Simulation summary

compound; system; functional; remark; result
SiHCl3* → SiHCl2* + Cl* on I-precovered, Si-terminated tetragonal MoSi2(112) (5.6 I/nm²); periodic surface cell of 1.24 square nanometres; RPBE//rev-vdW-DF2; "not checked against measurements; the surface itself rearranges; the layer rearranges into a higher form than its reference, and a lower one may exist; the search may have missed a lower arrangement of the layer"; reaction energy relative to isolated adsorbed species, without coadsorbate interactions 2.06 eV
the reaction AlH2(acac)* → AlH2* + acac* on Al-terminated NiAl(100); acac: acetylacetonate; optB88-vdW//rev-vdW-DF2; "this method puts whole depositions too far uphill; a bond is so stretched that an adsorbate may be little more than its pieces"; reaction energy relative to isolated adsorbed species, without coadsorbate interactions 0.15 eV
H-terminated Ge(111) (one H per surface Ge atom); etch step (*Ge)SiH3 → *GeH + SiH2(g) (SiH2 leaving), lateral cell size: 1.25 nm²; RPBE//r2SCAN+rVV10; r2SCAN+rVV10 missed its lab check on desorption; reaction energy to separated products 2.57 eV
the reaction Al(CH3)2Cl* + ZrBr4* → Al(CH3)2BrCl* + ZrBr3* on Al-terminated D023-ZrAl3(110); -; rev-vdW-DF2; this method puts whole depositions too far uphill; reaction energy relative to isolated adsorbed species, without coadsorbate interactions 0.81 eV